Calculated properties

At the harmonic transition-state theory on rev-vdW-DF2 level, the reaction Pt(CH3)3(Cp)* + H* → Pt(CH3)3* + CpH* on Si-terminated PtSi(011) (axes b < a < c) precovered with 2.5 H per nm² (slab area 1.58 × 10⁻¹⁴ cm² per cell) (remark: this method missed its lab check on clean surfaces' barriers; the path may rise further; only an estimate, as no saddle converged; may be too fast, as any rise to the separated fragments isn't counted) shows a log10 of the forward rate constant in s⁻¹ at 200 °C, per site at unit coverages of 0.3, a log10 of the forward rate constant in s⁻¹ at 300 °C, per site at unit coverages of 2.3 and a log10 of the forward rate constant in s⁻¹ at 400 °C, per site at unit coverages of 3.8.
At the harmonic transition-state theory on RPBE//rev-vdW-DF2 level, the decomposition of N$_{2}$O* to N$_{2}$* + O* over Rh(111) in the presence of coadsorbed cyclopentadienyl (Cp) at 1.9 nm⁻² (slab area 1.57 × 10⁻¹⁴ cm² per cell) (remark: the reactant is unbound in this method, so this means little) shows a log10 of the forward rate constant in s⁻¹ at 200 °C of 12.3, a log10 of the forward rate constant in s⁻¹ at 300 °C of 12.4 and a log10 of the forward rate constant in s⁻¹ at 400 °C of 12.6.
At the harmonic transition-state theory on optB88-vdW//rev-vdW-DF2 level, dissociation of adsorbed Al(C$_{2}$H$_{5}$)$_{2}$F into adsorbed Al(C$_{2}$H$_{5}$)F and C$_{2}$H$_{5}$ on the Al-terminated (110) surface of D0₂₃ ZrAl$_{3}$ (remark: the same calculation in rev-vdW-DF2 missed its lab check on barriers) shows a log10 of the forward rate constant in s⁻¹ at 200 °C of 12.5, a log10 of the forward rate constant in s⁻¹ at 300 °C of 12.5, a log10 of the forward rate constant in s⁻¹ at 400 °C of 12.5, a 300 °C reverse rate constant per site at unit coverages, log10(k/s⁻¹) of 11.1 and a common logarithm of the reaction probability per molecule striking the surface from the gas at 300 °C of 0.0.
According to harmonic transition-state theory on rev-vdW-DF2, the reaction CH2C(C)CC* → CHC(C)CC* + H* on Al/Ru-terminated RuAl(110) (remark: this method missed its lab check on barriers) has a log10 of the forward rate constant in s⁻¹ at 200 °C of 3.4, a log10 of the forward rate constant in s⁻¹ at 300 °C of 5.1, a log10 of the forward rate constant in s⁻¹ at 400 °C of 6.2 and a 300 °C reverse rate constant per site at unit coverages, log10(k/s⁻¹) of 9.3.
At the harmonic transition-state theory on optB88-vdW//rev-vdW-DF2 level, the surface step Ti(C$_{6}$H$_{6}$)$_{2}$* → Ti(C$_{6}$H$_{6}$)* + C$_{6}$H$_{6}$* on Si-terminated C54-TiSi$_{2}$(111) with a preadsorbed I coverage of 5.5 nm⁻² (slab area 1.82 × 10⁻¹⁴ cm² per cell) (remark: the same calculation in rev-vdW-DF2 missed its lab check on clean surfaces' barriers; DFT didn't follow the whole path; may be too fast, as any rise to the separated fragments isn't counted) shows a log10 of the forward rate constant in s⁻¹ at 200 °C of 10.0, a log10 of the forward rate constant in s⁻¹ at 300 °C of 10.5, a log10 of the forward rate constant in s⁻¹ at 400 °C of 10.9 and a common logarithm of the reaction probability per surface collision from the gas phase at 300 °C, layer blocking not included of 0.0.
At the harmonic transition-state theory on r2SCAN+rVV10//rev-vdW-DF2 level, the reaction TiCl4* → TiCl3* + Cl* on Al-terminated γ-TiAl(110) precovered with 8.8 Cl per nm² (slab area 1.37 × 10⁻¹⁴ cm² per cell) (remark: the same calculation in rev-vdW-DF2 missed its lab check on clean surfaces' barriers; the surface itself rearranges; the energy of spin polarization is rev-vdW-DF2's; the layer has a lower arrangement that the search missed; the layer rearranges into a higher form than its reference, and a lower one may exist; the search may have missed a lower arrangement of the layer; may include a further rebuilding of the surface; the layer is metastable; only an estimate, as no saddle converged; the slab's lower magnetic state isn't used; may be too fast, as any rise to the separated fragments isn't counted) shows a log10 of the forward rate constant in s⁻¹ at 200 °C of -16.5, a log10 of the forward rate constant in s⁻¹ at 300 °C of -11.7 and a log10 of the forward rate constant in s⁻¹ at 400 °C of -8.3.
At the harmonic transition-state theory on RPBE//rev-vdW-DF2 level, CH$_{3}$CHCH$_{2}$* → CH$_{2}$CHCH$_{2}$* + H* on Si-terminated IrSi(011) (b < a < c) with 15.3 Si nm⁻² preadsorbed (slab area 1.57 × 10⁻¹⁴ cm² per cell) (remark: the surface itself rearranges; the barrier may be too high, as the path starts above the reactants' lowest state; the layer is metastable) shows a log10 of the forward rate constant in s⁻¹ at 200 °C of -0.9, a log10 of the forward rate constant in s⁻¹ at 300 °C of 1.6 and a log10 of the forward rate constant in s⁻¹ at 400 °C of 3.4.
At the harmonic transition-state theory on optB88-vdW//rev-vdW-DF2 level, the dissociation step *SiF$_{2}$CH$_{3}$ → *CH$_{3}$ + *SiF$_{2}$ on the (110) facet of CoSi$_{2}$ terminated by both Co and Si (remark: the same calculation in rev-vdW-DF2 missed its lab check on barriers) shows a log10 of the forward rate constant in s⁻¹ at 200 °C of 2.7, a log10 of the forward rate constant in s⁻¹ at 300 °C of 4.4, a log10 of the forward rate constant in s⁻¹ at 400 °C of 5.5 and a 300 °C reverse rate constant per site at unit coverages, log10(k/s⁻¹) of 7.0.
According to harmonic transition-state theory on r2SCAN+rVV10//rev-vdW-DF2, the reaction Cu(Me-amd)* → Cu* + Me-amd* on Al/Cu-terminated η2-CuAl(001) (axes b < c < a) (Me-amd: N,N'-dimethylacetamidinate) (remark: the same calculation in rev-vdW-DF2 missed its lab check on barriers) has a log10 of the forward rate constant in s⁻¹ at 200 °C of 5.6, a log10 of the forward rate constant in s⁻¹ at 300 °C of 6.8, a log10 of the forward rate constant in s⁻¹ at 400 °C of 7.7, a 300 °C reverse rate constant per site at unit coverages, log10(k/s⁻¹) of 5.6 and a common logarithm of the reaction probability per molecule striking the surface from the gas at 300 °C of 0.0.
According to harmonic transition-state theory on optB88-vdW//rev-vdW-DF2, the reaction Al(N(CH$_{3}$)$_{2}$)3* + CuCl* → Al(N(CH$_{3}$)$_{2}$)3Cl* + Cu* on Al/Cu-terminated θ-CuAl$_{2}$(101) (remark: the same calculation in rev-vdW-DF2 missed its lab check on barriers; the surface itself rearranges) has a log10 of the forward rate constant in s⁻¹ at 200 °C, per site at unit coverages of -0.9, a log10 of the forward rate constant in s⁻¹ at 300 °C, per site at unit coverages of 1.3, a log10 of the forward rate constant in s⁻¹ at 400 °C, per site at unit coverages of 2.9 and a 300 °C reverse rate constant per site at unit coverages, log10(k/s⁻¹) of 2.3.
At the harmonic transition-state theory on rev-vdW-DF2 level, the reaction Mo((CH3)3CN)2Cl2* → Mo((CH3)3CN)2Cl* + Cl* on Mo(110) precovered with 5.7 CH3 per nm² (slab area 1.75 × 10⁻¹⁴ cm² per cell) (remark: this method missed its lab check on clean surfaces' barriers; a ligand has nearly left the adsorbed molecule; the saddle has no imaginary mode on a rigid slab; may be too fast, as any rise to the separated fragments isn't counted) shows a log10 of the forward rate constant in s⁻¹ at 200 °C of 10.0, a log10 of the forward rate constant in s⁻¹ at 300 °C of 10.4 and a log10 of the forward rate constant in s⁻¹ at 400 °C of 10.7.
According to harmonic transition-state theory on optB88-vdW//rev-vdW-DF2, the reaction SiHCl3* → SiHCl2* + Cl* on Si-terminated MnP-type RhSi(011) (axes b < a < c) precovered with 3.8 PF3 per nm² (slab area 1.58 × 10⁻¹⁴ cm² per cell) (remark: the same calculation in rev-vdW-DF2 missed its lab check on clean surfaces' barriers; may be too fast, as any rise to the separated fragments isn't counted) has a log10 of the forward rate constant in s⁻¹ at 200 °C of -2.3, a log10 of the forward rate constant in s⁻¹ at 300 °C of 0.2, a log10 of the forward rate constant in s⁻¹ at 400 °C of 1.9 and a common logarithm of the reaction probability per surface collision from the gas phase at 300 °C, layer blocking not included of -11.3.